First-principles data

According to r2SCAN, monoclinic Al2Ge2O7 (P2_1/c, No. 14) has a magnetization M of 0.0 μ_B/atom.
At the r2SCAN level, rhombohedral Rb2Y3BO4N2 (R-3m, No. 166) shows an elastic shear modulus of 43 GPa and a Young's modulus of 112 GPa.
According to learned potential, on a structure that it relaxed and DFT didn't, a (0001) slab of trigonal intermetallic Ni43Au14Al2 (P-3, No. 147) (slab: large) has a ΔE_O* (MLFF energy and relaxation, not DFT-relaxed) of 3.15 eV, an OOH adsorption energy from a machine learning potential (structure relaxed with that potential, not DFT) of 4.83 eV and a machine-learning force field (MLFF) ΔE_ads(O) − ΔE_ads(OOH) after MLFF relaxation with no DFT refinement of -1.69 eV.
At the r2SCAN level, tetragonal intermetallic Pt4Zn11Al (P4/mmm, No. 123) shows a magnetization M of 0.0 μ_B/atom.
According to r²SCAN+rVV10, the (10-1) surface of Sr2CdWO6 (P21/c) has a surface formation energy of 1.3 J/m^2.
At the HSE06 level, LiGdMgSiO4F2 (I41/acd) (remark: the magnetic order is undecided) shows a maximum local moment m_max of 6.88 μ_B, a saturation magnetisation μ_0M_s of 0.00 T and an energy gain of the FM state over the most stable alternative spin configuration of 0.0 meV per magnetic atom.
At the r2SCAN level, orthorhombic lutetium platinum germanide (Lu2PtGe6) (Cmce, No. 64) shows an elastic shear modulus of 61 GPa and a Young's modulus of 153 GPa.
At the r2SCAN level, trigonal KHf2SbS6 (P-31m, No. 162) shows an enthalpy of formation of -1.4 eV per atom.
At the r²SCAN+rVV10 level, a (102) slab of tetragonal Na2InGaGe4N8 (P-4, No. 81) shows an electron affinity at the semilocal level of 3.92 eV and a semilocal ionisation potential IP = E_vac − EV of 5.71 eV.
At the r2SCAN level, a (211) slab of cubic intermetallic Y3Ni8 (Im-3m, No. 229) shows a surface formation energy of 1.8 J/m^2.
At the r2SCAN level, the (111) surface of Cs4Zn3F10 (Cmce) shows an ionization energy of 6.1 eV.
According to PET-MAD corrected by r²SCAN, by classical dynamics, tetragonal Cu2Se (copper(I) selenide) (P4_32_12, No. 96) (element: Cu, temperature: 600, vacancies: 0) has a log Cu tracer diffusivity (or upper bound) in the defect-free crystal at 600 K of -5.14 log₁₀ of cm²/s and a log₁₀ Cu-ion conductivity (or upper bound) of the defect-free crystal at 600 K from MD with a DFT-corrected potential of 0.35 S/cm.